Formula  Case  Method  Remark  log10 of the equilibrium fractional coverage by the intact molecule at 250 °C, ignoring reactions
hydroxylated m-ZrO2(-111) with 4.5 bridging OH/nm²  H2 adsorbed on a full inhibitor layer of (dimethylamino)trimethylsilane (bound by SiMe3(NMe2) + H* → SiC3H9* + C2H7N; 3.0 per nm²), lateral cell area 1.33 nm², under 10 Pa of gas  transition-state theory on r2SCAN+rVV10  this method missed its lab check on layers' densities and losses  -6.2